Simulation summary

1. MgGaF5 in C2/c, -3.6% biaxial strain in the (100) plane: r2SCAN average electron effective mass 0.58 mₑ
2. Mg4Sn2S3Se3 in Cm: PBEsol (remark: doubtful) average electron effective mass 0.19 mₑ